## α-cristobalite SiO2(101) with 4.9 single silanols per nm², C atom (bonded to 3 H and C; 2.3 Å above the adsorbate-free surface's top heavy atom) of intact adsorbed InEt3, coverage 0.61 per nm²
r²SCAN+rVV10 results
d_C-H: 1.10 angstrom
r(C-C): 1.53 angstrom

## adsorbate-free W (110) facet, C atom (bonded to H and 2 C, and to W of the surface) of intact adsorbed acetylacetone (enol), surface coverage 0.88 nm⁻²
r²SCAN+rVV10 results
d_C-H: 1.08 angstrom
lower end of the C–C bond-length range: 1.44 angstrom
longest C-C bond distance: 1.47 angstrom
distance from adsorbate C to the bonded surface W atom: 2.20 angstrom
perpendicular height above the outermost heavy atom of the adsorbate-free substrate: 2.3 angstrom

## bare Co(0001), C atom (in CH3; bonded to 3 H, and to 3 Co of the surface) of the adsorbed product of the step SiMe3* → SiMe2* + Me* (earlier: SiMe3(NMe2) dissociates at its bond to NMe2), coverage 1.19 per nm²
r²SCAN+rVV10 results
remark: the product may have lower forms
d_C-H: 1.11 angstrom
distance from adsorbate C to the bonded surface Co atom: 2.17 angstrom
perpendicular height above the outermost heavy atom of the adsorbate-free substrate: 1.7 angstrom

## Si$_3$N$_4$(0001) (β phase, NH$_2$: 6.0 nm⁻², NH: 6.0 nm⁻²), C atom (in C8H8O2Ru; bonded to H, 2 C and Ru; C-C 1.43 to 1.51 Å, C-Ru 2.23 Å; one of 2 alike) of the adsorbed product of the step Ru(chd)(CO)3 → Ru(chd)(CO)2* + CO (chd = 1,3-cyclohexadiene), surface coverage 0.67 nm⁻²
r²SCAN+rVV10 results
remark: the product may have lower forms
d_C-H: 1.09 angstrom
perpendicular height above the outermost heavy atom of the adsorbate-free substrate: 2.8 angstrom

## adsorbate-free Rh (111) facet, C atom (in C2H6N; bonded to 3 H and N; one of 2 alike) of reacted Sn(NMe2)4 (split into C6H18N3Sn (on Rh) and C2H6N (on Rh)), surface coverage 1.01 nm⁻²
r²SCAN+rVV10 results
remark: other products may be lower
d_C-H: 1.10 angstrom
d_C-N: 1.46 angstrom
perpendicular height above the outermost heavy atom of the adsorbate-free substrate: 2.7 angstrom

## adsorbate-free Ir (111) facet, C atom (bonded to 3 H and Pt; C-Pt 2.03 Å; one of 2 alike) of intact adsorbed Pt(MeCp)Me3, surface coverage 0.98 nm⁻²
r²SCAN+rVV10 results
d_C-H: 1.09 angstrom
perpendicular height above the outermost heavy atom of the adsorbate-free substrate: 6.1 angstrom

## adsorbate-free Ru (0001) facet, C atom (bonded to H, N and C, and to Ru of the surface; one of 2 alike) of intact adsorbed imidazole, surface coverage 0.99 nm⁻²
r²SCAN+rVV10 results
d_C-H: 1.08 angstrom
d_C-N: 1.42 angstrom
r(C-C): 1.43 angstrom
distance from adsorbate C to the bonded surface Ru atom: 2.27 angstrom
perpendicular height above the outermost heavy atom of the adsorbate-free substrate: 2.2 angstrom

## pristine CoSi$_2$(111) terminated by a complete Si–Co–Si triple layer, C atom (bonded to 2 H, N and C; one of 4 alike) of intact adsorbed Zr(NEtMe)4, surface coverage 0.91 nm⁻²
r²SCAN+rVV10 results
d_C-H: 1.09 angstrom
d_C-N: 1.50 angstrom
r(C-C): 1.52 angstrom
perpendicular height above the outermost heavy atom of the adsorbate-free substrate: 2.5 angstrom